Simulation summary

DFT (r2SCAN) gives K2ZrTaS6 (Fm-3m) an average DOS within approximately ±0.2 eV of the Fermi level of 0.364 states/eV per atom, a Hill shear modulus of 40.40 GPa, a Hill Young's modulus EH of 103.2 GPa, an elastic stiffness c11 of 171.1 GPa, an elastic stiffness c12 of 30.42 GPa and an elastic stiffness c44 of 27.39 GPa.